Task: estimate the DFT-PBEsol result for the aluminum tantalum oxide AlTaO4 (Cmmm, No. 65).
Answer: directionally averaged hole effective mass (harmonic mean) 1.640 mₑ

Task: estimate the DFT-PBEsol result for the (10-10) surface of NiAs-type PtSn (P63/mmc) (3.6 Å film).
Answer: electron work function 4.51 eV

Q: What does optB88-vdW give for the Bi_S defect (next to 1 Nb and 2 W) in a sheet of niobium tungsten sulfide NbW2S6 (1 in 30)?
A: The density of electronic states g(E) within roughly 0.4 eV on either side of the Fermi level is 0.322 states/eV per atom.

Q: What does DFT (LDA) give for a (010)-oriented surface of Ta2AsP (Imm2, No. 44) (5.1 Å film)?
A: The theoretical bandgap energy is 0.00 eV.

Q: What does TPSS give for the In_Al⁰ defect in indium aluminum antimonide InAl2Sb3 (I-4m2, No. 119) (30-atom cell)?
A: The theoretical widest band gap in the vicinity of the Fermi level is 0.931 eV and the theoretical gap between the highest occupied and lowest unoccupied levels is 0.931 eV.

Q: What does MACE-MPA-0 (machine-learned potential) give for In5P4As (R3m, No. 160)?
A: The ΔHf is -0.23 eV atom⁻¹.

Task: estimate the rev-vdW-DF2 result for Pb3CSe (P3m1, No. 156).
Answer: ΔHf 0.48 eV atom⁻¹

Q: What does PBE+D3(BJ) give for H4MgZnO4 (C2/m)?
A: The average bond length from Zn to its 6 closest atoms is 2.132 Å and the average bond length from Mg to its 6 closest atoms is 2.097 Å.

Q: What does revPBE+D3 give for a sheet of PbSn3O4 (remark: doubtful)?
A: The ionization potential is 4.33 eV.

Q: What does DFT-PBE give for a (010)-oriented surface of hafnium tungsten oxide HfWO4 (Cmmm, No. 65) (6.9 Å film) (remark: doubtful: it includes the strain energy of another functional's geometry)?
A: The specific surface energy is 0.85 J/m2.

Q: What does DFT-r2SCAN give for an isolated sheet of HfZrS2TeSe?
A: The ionization potential is 5.54 eV.

Task: estimate the DFT-PBE result for a (11-20)-oriented surface of In2Al3AsSb4 (R3m, No. 160) (4.4 Å film).
Answer: theoretical bandgap energy 1.38 eV

Q: What does DFT-PBE give for a (010) surface slab of LiBC5 (about 12 Å thick ({10-10} on the underlying hexagonal axes), with Ge for the outermost C)?
A: The density of electronic states g(E) within roughly 0.2 eV on either side of the Fermi level is 0.060 states/eV per atom.

Task: estimate the DFT (LDA) result for a sheet of CaNiPI (R3m) (1 layer) (remark: doubtful).
Answer: electron work function 5.61 eV

Q: What does DFT (LDA) give for a (10-10)-oriented surface of Sn3STe2 (P-3m1, No. 164) (7.5 Å film)?
A: The ionization potential is 5.15 eV.

Task: estimate the DFT (LDA) result for TaWMo2S5Se3 (Pm, No. 6) (remark: doubtful: it includes the strain energy of another functional's geometry).
Answer: E_mix (ref. W2Mo2S5Se3 and Ta2Mo2S5Se3, both Pm) 4.058 meV atom⁻¹